When ZnCu2Ag [P4/mmm] is calculated with HSE12s, the elastic Debye temperature is 282.5 K. When RuNi₂Pt₂Pd [P4/mmm] (-2% (001) biaxial strain) is calculated with GGA-PBEsol, the lattice constant a is 2.637 Å, the lattice constant c is 11.19 Å, the density is 15.26 g/cm³, the mean distance to the nearest neighbour is 2.612 Å, the shortest distance from Ru to its first shell of neighbours is 2.637 Å and the longest distance from Ru to its first shell of neighbours is 2.695 Å. We ran LDA on C₁₄H₁₂N₂O₄ [P1̄] (+1.6% (001) biaxial strain, out-of-plane dimension fixed) and found that its calculated band gap is 2.85 eV. We ran N12-SX on Mg₂VO₃ [Immm] (+2% [010] uniaxial strain) and found that its net magnetic moment is 0.00 μB per atom. When W₄Mo₃ [I4/mmm] is calculated with LDA (VWN) (remark: doubtful), the density of states within about 0.2 eV of the Fermi level is 0.505 states/eV per atom. When InGa₄Al₂As₇ [R3m] is calculated with GGA-PBEsol (remark: doubtful: the gap is so narrow that the bands may be inverted), the mean electron effective mass is 0.03 electron masses. When MnFe₅Ni₂ [P4/mmm] is calculated with r²SCAN, the density is 7.921 g/cm³, the mean distance to the nearest neighbour is 2.475 Å, the lattice constant a is 5.719 Å and the lattice constant c is 5.789 Å. When GeSc₂S₄ [Cccm] is calculated with PET-OMAD-S (machine-learned potential), the bulk modulus is 71 GPa.